- Sr2Sb2O2S3 in C2/m: HSE06 hybrid DFT mean first-shell distance ⟨R⟩ for the Sb site 1.939 angstrom
- Sb3AlN3P in P3m1: r2SCAN meta-GGA mean first-shell distance ⟨R⟩ for the Sb site 2.439 angstrom
- Sb3Al2AsN2P2 in Cm, using the In3Al2AsN2P2 cell parameters: DFT (PBEsol) (remark: doubtful: the result may have an error that comes from the set-up or the analysis) mean first-shell distance ⟨R⟩ for the Sb site 2.464 angstrom
- Sb3AlN3As in Pm: DFT (PBEsol) mean first-shell distance ⟨R⟩ for the Sb site 2.223 angstrom